Computed values

ScBN2 in P-6m2 | vdW-DF | formation energy: -0.18 eV per atom
ordered BaZr0.5Ti0.5O3 in P4/mmm, uniaxially strained by +2% along [110], zero transverse strain | PET-MAD-S 1.6 (machine-learned potential) | energy relative to the unstrained cell: 5.006 meV/atom | uniaxial stress, positive in tension: 5.666 GPa
aluminum(III) oxide in P3121 | DFT-PBEsol | static dielectric constant: 7.6; vs measured: Al2O3 (α, R-3c): static permittivity = 10 (ceramic)
In2Ga5P7 in R3m, +1.5% biaxial strain in the (0001) plane, other dimensions held | DFT-PBE | hole mass (harmonic mean over directions): 0.183 m_e | energy relative to the unstrained cell: 4.950 meV/atom | mean in-plane stress, positive in tension: 2.404 GPa
CrMnO3 in R-3 | MACE-MPA-0 (machine-learned potential) | volume: 10.6 Å³ per atom
RuIrCuPt in P4mm | SevenNet-l3i5 (machine-learned potential) | formation energy: -0.04 eV per atom
Ge5Si in P3m1, -2% biaxial strain parallel to (0001) | Tersoff (force field) | volume: 21.5 Å³ per atom
CdCuAl4O8 in F-43m | vdW-DF (remark: doubtful) | density of states within about 0.4 eV of the Fermi level: 0.248 states/eV per atom | spin polarisation near the Fermi level: -71.75 %
α-molybdenum diboride | DFT (LDA) | density of states within about 0.2 eV of the Fermi level: 0.465 states/eV per atom | mean Fermi velocity: 6.766 10⁵ m/s
In6P5As in C222 | DFT-r2SCAN | lattice constant a: 5.939 Å | lattice constant b: 17.81 Å | lattice constant c: 5.939 Å | density: 4.857 g/cm³ | mean distance to the nearest neighbour: 2.564 Å | shortest distance from In to its first shell of neighbours: 2.558 Å
strontium metaplumbate in Pm-3m | DFT-r2SCAN (remark: doubtful) | density of states within about 0.2 eV of the Fermi level: 0.060 states/eV per atom
Zr2CO in R-3m, pressure: 7.5 GPa | DFT-PBEsol | density of states within about 0.2 eV of the Fermi level: 0.286 states/eV per atom | mean Fermi velocity: 7.185 10⁵ m/s